First-principles data

GaNbZr(001) [I4/mmm, no. 139] by r²SCAN → electron work function 3.25 eV
CoCrSi(210) [Pnma, no. 62] by r²SCAN → electron work function 4.65 eV
ZrNi3Ga2 [P63/mmc], (10-14) surface by r²SCAN → electron work function 4.24 eV
In5MgO8(100) [F-43m, no. 216] by r²SCAN → electron work function 3.60 eV
Pd5Fe(131) [Cmmm, no. 65] by r²SCAN → electron work function 4.97 eV
In2Th3C(310) [P4_132, no. 213] by r²SCAN → electron work function 3.33 eV
PdRhNb6(113) [P4/mmm, no. 123] by r²SCAN → electron work function 4.18 eV
In2MgLi5(01-18) [R-3m, no. 166] by r²SCAN → electron work function 3.64 eV